Computed values

r2SCAN+U and HSE06 gives KMnGa2(PO4)3·2H2O [C2/c] a static k value of 9.